Calculated properties

Ti2SiO6 (Fdd2) was studied in DFT-r2SCAN, where its density equals 3.60 g/cm³, its energy relative to the most stable decomposition products equals 136 meV per atom and its cohesive energy of the solid equals 6.54 eV/atom. W3GeSi5 (I4mm) was studied in DFT-r2SCAN, where its density equals 10.31 g/cm³, its energy relative to the most stable decomposition products equals 33 meV per atom, its cohesive energy of the solid equals 5.91 eV/atom and its DOS at E_F equals 0.07 per eV per atom. Within r²SCAN+rVV10, rambergite (MnS) is found to have a density of 3.43 g/cm³, an energy relative to the most stable decomposition products of -62 meV per atom and a cohesive energy of the solid of 4.37 eV/atom. When it is measured, the density is 3.248 g/cm³ (wurtzite). When MnS (Fm-3m) is measured, the cohesive energy is 773 kJ/mol (heats of formation). Within DFT-r2SCAN, BaSrPb (F-43m) is found to have a density of 5.04 g/cm³, an energy relative to the most stable decomposition products of 70 meV per atom and a cohesive energy of the solid of 2.90 eV/atom. Within DFT-r2SCAN, CuBO3 (R-3c) is found to have a density of 4.79 g/cm³, an energy relative to the most stable decomposition products of 95 meV per atom and a cohesive energy of the solid of 5.25 eV/atom. K2Se3 (Cmc21) was studied in r²SCAN+rVV10, where its density equals 3.51 g/cm³, its energy relative to the most stable decomposition products equals -40 meV per atom and its cohesive energy of the solid equals 2.95 eV/atom. In the lab, it shows a density of 3.31 g/cm³ (directly measured, not X-ray density). Within DFT-r2SCAN, YPtGe3 (Cmmm) is found to have a density of 8.44 g/cm³, an energy relative to the most stable decomposition products of 85 meV per atom, a cohesive energy of the solid of 4.95 eV/atom and a DOS at E_F of 0.24 per eV per atom. ScBr3 (P63/mmc) was studied in r²SCAN+D4, where its density equals 3.29 g/cm³ and its energy relative to the most stable decomposition products equals 122 meV per atom. As measured, ScBr3 (R-3) has a density of 3.93 g/cm³.